Computed values

Q: What does DFT (PBE) give for Be₅P₄N₁₀ (Cm, monoclinic)?
A: The volumetric mass density is 3.18 g/cm^3, the energy relative to competing phases is 33 meV per atom and the cohesive energy of the solid is 5.32 eV atom⁻¹.